crystal & symmetry & measured & method & result \\
\hline
MgZn2-type EuMg2 & - & - & r2SCAN & real permittivity ε′ at 633 nm -11; imaginary dielectric function ε2(633 nm) 9.5 \\
hexagonal Mg3Ir3CuGa2 & P-62m, No. 189 & - & r2SCAN & size of the Cu NMR quadrupolar coupling CQ 34.9 MHz; highest NQR transition frequency for Cu 17.4 MHz; Vzz(Ga) 4.12 ×10²¹ V/m²; EFG asymmetry (Ga) 0.00; size of the Ga NMR quadrupolar coupling CQ 17.0 MHz; highest NQR transition frequency for Ga 8.52 MHz \\
tetragonal Ni12Al3Sb & P4/mmm, No. 123 & - & r2SCAN & C11 292 GPa; C12 149 GPa; C13 155 GPa; C33 279 GPa; C44 134 GPa; C66 137 GPa \\
hexagonal CaO (calcium oxide) & P63/mmc, No. 194 & CaO (rocksalt, Fm-3m): bulk modulus = 114 GPa (adiabatic) & r2SCAN & K0 115 GPa \\